Computed values

compound & symmetry & case & theory & remark & result \\
\hline
barium aluminum gallium oxide BaAl₂Ga₂O₇ & P6₃/m & under 3 GPa & DFT-r2SCAN & - & electron effective mass m* 0.39 m_0 \\
In₃Al₂Sb₄As & Imm2 & - & DFT-PBEsol & without LO-TO splitting & maximum zone-center phonon frequency (no LO-TO splitting) 317 cm⁻¹ \\